At the PET-OMat-S+D3(BJ) (machine-learned potential) level, 2H-carborundum (space group P63mc) (-1% biaxial strain in the (0001) plane) shows an energy difference ΔE with respect to the unstrained lattice of 4.061 meV/atom and a mean in-plane stress σ∥ (positive = tensile) of -6.431 GPa.
At the PET-OMat-S+D3(BJ) (machine-learned potential) level, W4Se7Te (space group Cm) (+1.6% uniaxial strain along [010]) shows an energy difference ΔE with respect to the unstrained lattice of 2.534 meV/atom and a uniaxial stress (+ tensile, − compressive) of 2.460 GPa.
At the r2SCAN level, TaRb3O8 (space group I-42m) (-1.2% uniaxial strain along [100]) shows an energy difference ΔE with respect to the unstrained lattice of 0.582 meV/atom and a uniaxial stress (+ tensile, − compressive) of -0.799 GPa.
According to PET-OMAD-S (machine-learned potential), Pb2SnTiO6 (space group P21/c) (+1.5% biaxial strain in the (001) plane) has an energy difference ΔE with respect to the unstrained lattice of 5.014 meV/atom and a mean in-plane stress σ∥ (positive = tensile) of 4.113 GPa.
At the PBE+D3(BJ) level, HfSnO4 (space group P-3m1) (+1% biaxial strain in the (0001) plane) shows an energy difference ΔE with respect to the unstrained lattice of 3.186 meV/atom and a mean in-plane stress σ∥ (positive = tensile) of 3.893 GPa.
According to PBEsol, EuGe2-type CaSi2 (space group P-3m1) (-2.25% biaxial strain in the (11-20) plane) (remark: doubtful) has an energy difference ΔE with respect to the unstrained lattice of 8.228 meV/atom.
At the GFN1-xTB (tight binding) level, CoPtNi2Si4 (space group Pm) (+2.4% biaxial strain in the (001) plane, other dimensions held) (remark: doubtful: it relaxed to a cell whose proportions differ from the given one's by over 8%) shows an energy difference ΔE with respect to the unstrained lattice of 14.02 meV/atom and a mean in-plane stress σ∥ (positive = tensile) of 6.223 GPa.
According to PET-OMAD-S+D3(BJ) (machine-learned potential), ZrHfS2Se2 (space group P-3m1) (+2% biaxial strain in the (0001) plane, other dimensions held) has an energy difference ΔE with respect to the unstrained lattice of 7.654 meV/atom and a mean in-plane stress σ∥ (positive = tensile) of 2.767 GPa.
At the MACE-MPA-0 (machine-learned potential) level, cubic barium zirconium oxide (+2% uniaxial strain along [111]) shows an energy difference ΔE with respect to the unstrained lattice of 3.634 meV/atom and a uniaxial stress (+ tensile, − compressive) of 3.757 GPa.
At the PET-MAD-S 1.6 (machine-learned potential) level, indium gallium zinc oxide (space group R3m) (-2% uniaxial strain along [11-20]) shows an energy difference ΔE with respect to the unstrained lattice of 2.489 meV/atom and a uniaxial stress (+ tensile, − compressive) of -3.458 GPa.
According to PBEsol, Ba3HfZr2O9 (space group Cmmm) (+3% biaxial strain in the (001) plane, other dimensions held) has an energy difference ΔE with respect to the unstrained lattice of 29.75 meV/atom and a mean in-plane stress σ∥ (positive = tensile) of 10.35 GPa.
At the MACE-MPA-0 (machine-learned potential) level, TiHfSi2 (space group Pmc21) (-2% uniaxial strain along [010]) shows an energy difference ΔE with respect to the unstrained lattice of 5.650 meV/atom and a uniaxial stress (+ tensile, − compressive) of -5.678 GPa.
At the GFN1-xTB (tight binding) level, InAlP2 (space group P3m1) (+3% uniaxial strain along [1-100]) shows an energy difference ΔE with respect to the unstrained lattice of 5.183 meV/atom and a uniaxial stress (+ tensile, − compressive) of 2.342 GPa.
At the r2SCAN level, a 2D slab of Sb2Ge3O9 (+1% uniaxial strain in its plane, at right angles to a shortest lattice vector) shows an energy difference ΔE with respect to the unstrained lattice of 0.193 meV/atom and a uniaxial membrane stress (negative in compression) of 0.228 N/m.
At the MACE-MPA-0 (machine-learned potential) level, GaSc2N3 (space group P-3m1) (-0.75% biaxial strain in the (0001) plane) shows an energy difference ΔE with respect to the unstrained lattice of 1.870 meV/atom and a mean in-plane stress σ∥ (positive = tensile) of -3.730 GPa.
According to PBE+D3(BJ), CsO3Cl (space group R3m) (-0.75% biaxial strain in the (11-20) plane) has an energy difference ΔE with respect to the unstrained lattice of 0.223 meV/atom and a mean in-plane stress σ∥ (positive = tensile) of -0.235 GPa.